Simulation summary

Formula  Symmetry  Case  Functional  Remark  Largest local magnetic moment (spin contribution) [μB]
LN-type zinc metatitanate  -  Ir_Ti, substituted fraction x = 1/8  r2SCAN+rVV10  doubtful: differences from other cells or methods may come from unequal k-meshes, smearings or other settings  0.539
K2NaInAs2  C2/c  neutral K-on-In antisite, 24-atom cell  LAK  -  0.216